* 10^20.6 cm⁻³ Nb-doped WS2 from growth at 900 °C and anion share 0.8: r²SCAN (remark: an upper limit) compensating charge density (log10 of the value in cm⁻³) 12